(100) AgCuAl2Te4 surface (I-42m), 12.1 Å film by DFT (r2SCAN) => IP 5.3 eV